Simulation summary

r2SCAN-D4//ωB97X-D3(BJ) gives the gas-phase dissociative electron attachment e⁻ + TiCl3(NMe2) → TiCl2(NMe2)⁻ + Cl (remark: not checked against measurements) a thermochemical threshold at 0 K of 3.39 eV.
ωB97M-V//ωB97X-D3(BJ) gives the reaction RuOF₄(g) + e⁻ → RuOF₃(g) + F⁻(g) (remark: not checked against measurements) a thermochemical threshold at 0 K of -0.57 eV.